Formula  Space group  Case  Functional  Remark  Result
calcium iron arsenide  I4/mmm, #139  (1 0 1) surface, outermost layer As, subsurface Fe  r2SCAN  -  moment within spheres of topmost atoms (Fe) 2.89 μB
monoclinic hafnium(IV) oxide  P2₁/c, #14  (Nᵢ + Sn_Hf) complex  PBE0  Sn_Hf–N_i(+5) may not be converged  transition level above valence band (+5/+3) 0.63 eV
Ti3MnFe2  P4/mmm  -  r2SCAN  -  net moment 0.10 μB per atom
Sr₂DyRuO₆  P2₁/c, #14  (1 0 1̄) surface, outermost layer O, subsurface O and O, from the bulk band edges  HSE06  4f levels left out  ionization potential 6.32 eV
bismuth pyrotitanate  C2/m, #12  vanadium dopant on a Ti site, growth conditions most conducive to defect formation  r2SCAN with HSE06 band edges  -  formation energy with Fermi level at valence band top (charge +1) -2.02 eV; formation energy with Fermi level at valence band top (charge 0) 0.54 eV; formation energy with Fermi level at valence band top (charge -1) 3.34 eV
B-ditantalum pentoxide  C2/c, #15  Cᵢ center  HSE06  -  transition level above valence band (+4/+2) 3.21 eV; transition level below conduction band (+4/+2) 1.49 eV; transition level above valence band (+2/0) 3.45 eV; transition level below conduction band (+2/0) 1.25 eV; transition level above valence band (0/-1) 3.93 eV; transition level below conduction band (0/-1) 0.78 eV
L12 Pt₃Zn  -  (1 1 1) surface, outermost layer Pt₃Zn, subsurface Pt₃Zn  r2SCAN  -  surface energy 1.55 J/m²
Cu₂OsBr₆  R3̄, #148  -  r2SCAN+rVV10  -  sizes of spin moments (with spin-orbit coupling, Os) 0.87 μB
Cu₂GaBS₄  I4̄, #82  V_S center, growth conditions most conducive to defect formation  r2SCAN with HSE06 band edges  further charges may be stable  formation energy with Fermi level at valence band top (charge +2) 1.11 eV; formation energy with Fermi level at valence band top (charge 0) 1.94 eV; formation energy with Fermi level at valence band top (charge -1) 3.78 eV; formation energy with Fermi level at valence band top (charge -2) 5.99 eV
Ruddlesden–Popper Ba₃Zr₂O₇  -  K_Ba center, Wyckoff 4e, x = 0, y = 0, z = 0.19  HSE06  -  transition level above valence band (+1/-1) 0.73 eV; transition level below conduction band (+1/-1) 3.95 eV
Ca₂BiVO₆  Cmc2₁, #36  (1 1 0) surface, outermost layer O, subsurface CaO, from the bulk band edges  r2SCAN  -  ionization potential 5.47 eV
β-trisilicon tetranitride  P6₃/m, #176  (Ti_Si + Mg_Si) complex  HSE06  some electrons of Mg_Si–Ti_Si(-3) may be the host's own; shallow levels aren't counted  lowest stable charge -3 e